| Crystal | Symmetry | System | Theory | Remark | Result | experimental value |
|---|---|---|---|---|---|---|
| GeSe | - | two-dimensional structure, in-plane strain: +1.5%, biaxial | DFT-PBEsol | - | CBM depth below vacuum 3.5 eV | - |
| Fe2W | P63/mmc, hexagonal | shear strain of +2.4% between the [0001] and [1-100] directions | DFT-PBEsol | doubtful | mean NN distance 2.413 Å; minimum distance from W to its nearest neighbors 2.672 Å; distance from tungsten to the furthest atom in its first coordination sphere 2.891 Å | - |
| RbNaTa2O6 | P4/mmm, tetragonal | - | LAK | doubtful | me* 0.45 mₑ | - |
| Na3LiI4 | R-3m, rhombohedral | - | PET-MAD-S 1.6 (machine-learned potential) | - | formation enthalpy -1.6 eV atom⁻¹ | - |
| PdAuSn8 | C222 | - | MACE-MPA-0 (machine-learned potential) | - | mean atomic volume 25 Å^3/atom | - |
| CdHg3S4 | P3m1 | - | DFT-PBE | - | calculated bandgap 0.0 eV | - |
| TiNbN2 | P4/mmm, tetragonal | - | DFT-PBEsol | - | DOS near EF (about ±0.2 eV) 0.462 states/eV per atom | - |
| NaCuTe | P4/nmm, tetragonal | - | PET-OMAD-S (machine-learned potential) | - | lowest zone-center optical phonon frequency (negative if imaginary) -31.18 1/cm | - |
| PBr3 | P63, hexagonal | (0001) plane strained biaxially by -1% | r2SCAN+D3(BJ) | - | strain-induced change in total energy 0.263 meV/atom; average in-plane normal stress (+ tensile, − compressive) -0.109 GPa | - |
| cuprite (Cu2O) | - | (110) plane strained biaxially by +1.2% | DFT-r2SCAN | - | me* 0.93 mₑ | unstrained Cu2O (Pn-3m): electron mass 0.99 m_e |
| A15-type V3Ge | - | - | DFT-PBEsol | - | DOS near EF (about ±0.2 eV) 1.540 states/eV per atom | - |
| PbBr2 | - | two-dimensional structure | DFT-PBE | - | mean in-plane stiffness (2D Young's modulus) 14.35 N/m | - |
| Sc2InGaN4 | Pmm2, orthorhombic | +1% biaxial strain in (001), no Poisson relaxation | PET-OMAD-S (machine-learned potential) | - | strain-induced change in total energy 3.280 meV/atom; average in-plane normal stress (+ tensile, − compressive) 4.609 GPa | - |
| Na2IrO3 | C2/m, monoclinic | - | DFT-PBEsol | - | net spin moment 0.2 μB per atom | - |
| Li2CoRhO4 | C2/m, monoclinic | -1.5% biaxial strain in (100), no Poisson relaxation | DFT-PBE | - | mean NN distance 1.984 Å; minimum distance from Li to its nearest neighbors 2.071 Å; distance from lithium to the furthest atom in its first coordination sphere 2.238 Å | - |
| K2SeBr6 | Fm-3m, cubic | (001) plane strained biaxially by +1% | revPBE | - | calculated minimum direct band gap 1.903 eV | - |